Calculated properties

compound, symmetry, system, functional, result
NaInTiF6, P312, "Cl_{F} defect, 1 in 18", DFT-HSE06, lattice constant a 5.744 Å; mean distance from the doped site to its nearest neighbour 2.450 Å
tetragonal SrHfO3, -, "Cd_{Sr} defect, 1 in 8", DFT-r2SCAN, lattice constant a 5.732 Å; lattice constant c 8.236 Å; change in volume per atom -1.058 %
rock-salt SnTe, Fm-3m, "Bi substituting for Te, 1 in 16", DFT-r2SCAN, lattice constant a 6.355 Å; mean distance from the doped site to its 6 nearest neighbours 3.137 Å; change in volume per atom -0.733 %
AgMnBr3, C2/m, -, DFT-PBEsol, lattice constant a 6.894 Å; lattice constant b 11.97 Å; lattice constant c 6.747 Å; β of the conventional cell 111.5 °